Computed values

| Compound | Space group | Case | Method | Shear modulus [GPa] | Young's modulus [GPa] |
|---|---|---|---|---|---|
| MnBe2 | P6_3/mmc | no spin | r2SCAN | 181 | 417 |